DFT results

compound	symmetry	case	theory	result
Pd3Bi2S2	No. 199	-	SCAN+rVV10	density of electronic states g(E) within roughly 0.4 eV on either side of the Fermi level 0.259 states/eV per atom
MgWPt2	No. 123	lead on the magnesium site, 1 out of 8	GGA-PBEsol	density of electronic states g(E) within roughly 0.4 eV on either side of the Fermi level 0.516 states/eV per atom
PtV2Se6	C2/m	neutral Se vacancy (next to 3 V), 27-atom cell	r²SCAN	density of electronic states g(E) within roughly 0.4 eV on either side of the Fermi level 0.318 states/eV per atom; spin polarization ratio near the Fermi energy 69.36 %; net spin magnetic moment per cell 8.047 μ_B; highest spin moment of any atom 1.647 μ_B
La2Ag3CuAl4	No. 115	gallium on the aluminum site (site 2 of 3), 25% Ga doping	HSE	density of electronic states g(E) within roughly 0.4 eV on either side of the Fermi level 0.506 states/eV per atom
YPdSn	P-62m	Zr substituting for Y, 11.1% Zr	r2SCAN+SOC	density of electronic states g(E) within roughly 0.4 eV on either side of the Fermi level 0.357 states/eV per atom
Sn2Ge3	C2/m	B substituting for Ge (site 2 of 3), 1 in 18	HSE	density of electronic states g(E) within roughly 0.4 eV on either side of the Fermi level 0.107 states/eV per atom
MoPd6Al	No. 123	-	HSE	density of electronic states g(E) within roughly 0.4 eV on either side of the Fermi level 0.312 states/eV per atom; spin polarization ratio near the Fermi energy 51.45 %; highest spin moment of any atom 1.419 μ_B
Nb3Rh	No. 223	-	GGA-PBEsol	density of electronic states g(E) within roughly 0.4 eV on either side of the Fermi level 0.914 states/eV per atom
D019 MoCo3	-	tungsten on the molybdenum site, 25% W doping	AM05	density of electronic states g(E) within roughly 0.4 eV on either side of the Fermi level 0.911 states/eV per atom; spin polarization ratio near the Fermi energy -3.52 %; net spin magnetic moment per cell 2.675 μ_B; highest spin moment of any atom 0.279 μ_B
RhCoCu2Al6	P3m1	-	r²SCAN	density of electronic states g(E) within roughly 0.4 eV on either side of the Fermi level 0.328 states/eV per atom
MAX-phase Ti2GaN	-	-	SG4	density of electronic states g(E) within roughly 0.4 eV on either side of the Fermi level 0.435 states/eV per atom
ScCoP	No. 62	-	r2SCAN-L	density of electronic states g(E) within roughly 0.4 eV on either side of the Fermi level 0.698 states/eV per atom
BaGaP2O8	No. 12	silicon on the phosphorus site, 1 out of 6	GGA-PBEsol	density of electronic states g(E) within roughly 0.4 eV on either side of the Fermi level 0.745 states/eV per atom
NbW6Mo	No. 123	neutral antisite molybdenum on the niobium sublattice, cell size N_atoms = 32	r²SCAN	density of electronic states g(E) within roughly 0.4 eV on either side of the Fermi level 0.404 states/eV per atom
Ti3NbMoAl3	No. 99	-	r²SCAN	density of electronic states g(E) within roughly 0.4 eV on either side of the Fermi level 0.918 states/eV per atom
Pt5SSe8Te	No. 156	neutral antisite sulfur on the platinum sublattice (site 1 of 5), cell size N_atoms = 45	rVV10	density of electronic states g(E) within roughly 0.4 eV on either side of the Fermi level 0.307 states/eV per atom
Fe3Co2Ni7	Pm	-	r²SCAN	density of electronic states g(E) within roughly 0.4 eV on either side of the Fermi level 0.569 states/eV per atom; spin polarization ratio near the Fermi energy -50.17 %; highest spin moment of any atom 3.044 μ_B
Mg2HfPd9	No. 123	-	BEEF-vdW	density of electronic states g(E) within roughly 0.4 eV on either side of the Fermi level 0.771 states/eV per atom
PtAgCu3	No. 107	-	r²SCAN	density of electronic states g(E) within roughly 0.4 eV on either side of the Fermi level 0.380 states/eV per atom
Hf4C2AsTe	P-6m2	P substituting for C, 1 in 8	GGA-PBEsol	density of electronic states g(E) within roughly 0.4 eV on either side of the Fermi level 0.286 states/eV per atom
Ti2Rh9Cu	No. 123	neutral titanium vacancy, cell size N_atoms = 48	r2SCAN+rVV10	density of electronic states g(E) within roughly 0.4 eV on either side of the Fermi level 0.952 states/eV per atom
Ru3Rh	No. 187	cobalt on the rhodium site (site 2 of 2), 16.7% Co doping	r2SCAN+rVV10	density of electronic states g(E) within roughly 0.4 eV on either side of the Fermi level 0.918 states/eV per atom; spin polarization ratio near the Fermi energy 0.35 %; highest spin moment of any atom 1.756 μ_B
D019 Mn3Sn	-	silicon on the tin site, 1 out of 6	GGA-PBEsol	density of electronic states g(E) within roughly 0.4 eV on either side of the Fermi level 1.248 states/eV per atom; spin polarization ratio near the Fermi energy 31.32 %; net spin magnetic moment per cell 29.16 μ_B; highest spin moment of any atom 1.776 μ_B
D022 niobium trialuminide	No. 139	scandium on the aluminum site (site 2 of 2), 1 out of 27	r²SCAN	density of electronic states g(E) within roughly 0.4 eV on either side of the Fermi level 0.199 states/eV per atom